| Crystal | Symmetry | Case | Method | Remark | Result |
|---|---|---|---|---|---|
| 4H-SiC | P63mc | Na on Si's site, on the 2a site with 4 C neighbours at a mean 1.88 Å | DD-RSH-CAM | - | most positive thermodynamically stable charge state 1 e; lowest charge state that is stable -3 e |
| rutile GeO2 | - | fluorine at the oxygen position (F_O) | r2SCAN with HSE06 band edges | a further charge may be stable; this method missed its lab check | most positive thermodynamically stable charge state 1 e; lowest charge state that is stable 0.00 e |
| zinc-blende BP | F-43m | Ti on B's site | r2SCAN with HSE06 band edges | a further charge may be stable; this method missed its lab check | most positive thermodynamically stable charge state 1 e; lowest charge state that is stable 0.00 e |
| BN | F-43m, cubic | molybdenum interstitial defect (Mo_i) | r2SCAN with HSE06 band edges | a lower state may be missing | most positive thermodynamically stable charge state 3 e |
| rhombohedral NbLiO3 | R3c, rhombohedral | zinc at the niobium position (Zn_Nb) | r2SCAN with HSE06 band edges | the carriers may be the host's own; a charge may not be stable | most positive thermodynamically stable charge state 3 e |
| cubic ZnS | - | arsenic at the sulfur position (As_S) | DD-RSH-CAM | this method missed its lab check | most positive thermodynamically stable charge state 2 e; lowest charge state that is stable -1 e |
| polar orthorhombic ZrO2 | - | erbium at the zirconium position (Er_Zr) | r2SCAN with HSE06 band edges | this method missed its lab check | most positive thermodynamically stable charge state 1 e; lowest charge state that is stable -1 e |
| paratellurite (TeO2) | - | copper interstitial defect (Cu_i) | DD-RSH-CAM | a lower state may be missing; a charge may not be stable; the carriers may be the host's own; this method missed its lab check | most positive thermodynamically stable charge state 3 e |
| As_S in free-standing monolayer 1T-SnS2 | - | - | HSE06 hybrid DFT | a further charge may be stable | maximum stable defect charge q_max 1 e; stable charge state, min. -1 e |
| alpha-AlF3 | R-3c, rhombohedral | tin at the aluminum position (Sn_Al) | r2SCAN with HSE06 band edges | this method missed its lab check | most positive thermodynamically stable charge state 1 e; lowest charge state that is stable -1 e |
| tausonite (TiSrO3) | - | chlorine interstitial defect (Cl_i) | r2SCAN with HSE06 band edges | a lower state may be missing; the guest may have taken a host atom's site | most positive thermodynamically stable charge state 1 e; lowest charge state that is stable -1 e |
| 2H-WSe2 | - | tin at the selenium position (Sn_Se) | DD-RSH-CAM | a charge may not be stable | most positive thermodynamically stable charge state 1 e |
| tetragonal perovskite TiBaO3 | - | magnesium interstitial defect (Mg_i) | HSE06 hybrid DFT | the perfect host is probably unstable at 0 K; a lower state may be missing; a further charge may be stable; this method missed its lab check | most positive thermodynamically stable charge state 2 e; lowest charge state that is stable 0.00 e |
| rhombohedral AlLaO3 | R-3c, rhombohedral | silicon at the aluminum position (Si_Al) | r2SCAN with HSE06 band edges | a further charge may be stable; this method missed its lab check | most positive thermodynamically stable charge state 1 e; lowest charge state that is stable 0.00 e |
| GeAsSe | Pnna, orthorhombic | chlorine at the selenium position (Cl_Se) | DD-RSH-CAM | a further charge may be stable; this method missed its lab check | most positive thermodynamically stable charge state 1 e; lowest charge state that is stable -1 e |
| β-MoSi2 | - | sodium interstitial defect (Na_i) | r2SCAN with HSE06 band edges | the carriers may be the host's own; a lower state may be missing; a further charge may be stable; this method missed its lab check | most positive thermodynamically stable charge state 1 e; lowest charge state that is stable 0.00 e |
| alpha-SnO | P4/nmm, tetragonal | antimony at the tin position (Sb_Sn) | HSE06 hybrid DFT | a further charge may be stable; this method missed its lab check | most positive thermodynamically stable charge state 1 e; lowest charge state that is stable 0.00 e |
| cassiterite (SnO2) | - | nickel at the tin position (Ni_Sn) | r2SCAN with HSE06 band edges | a further charge may be stable; a charge may not be stable; the carriers may be the host's own; this method missed its lab check | most positive thermodynamically stable charge state 2 e |
| Si2CN4 | Aea2, orthorhombic | sulfur at the nitrogen position (S_N), on the 8b site with 1 C neighbours at a mean 1.21 Å | HSE06 hybrid DFT | this method missed its lab check | most positive thermodynamically stable charge state 1 e; lowest charge state that is stable -1 e |
| HfO2 | Pca21 | Ti on Hf's site | HSE06 hybrid DFT | the carriers may be the host's own; a charge may not be stable; this method missed its lab check | most positive thermodynamically stable charge state 2 e |
| ordered In0.125Al0.875N | Cm, monoclinic | iridium at the aluminum position (Ir_Al), an ordered alloy, on the 4b site with 4 N neighbours at a mean 1.90 Å | r2SCAN with HSE06 band edges | - | most positive thermodynamically stable charge state 2 e; lowest charge state that is stable -2 e |
| Se_Ge point defect in unsupported puckered 2D GeSe | - | - | HSE06 hybrid DFT | - | maximum stable defect charge q_max 0.00 e; stable charge state, min. -2 e |
| zircon (ZrSiO4) | - | chlorine at the oxygen position (Cl_O) | r2SCAN with HSE06 band edges | this method missed its lab check | most positive thermodynamically stable charge state 1 e; lowest charge state that is stable -1 e |
| 2H-MoSe2 | - | niobium at the molybdenum position (Nb_Mo) | r2SCAN+rVV10 with HSE06 band edges | a further charge may be stable; this method missed its lab check | most positive thermodynamically stable charge state 0.00 e; lowest charge state that is stable -1 e |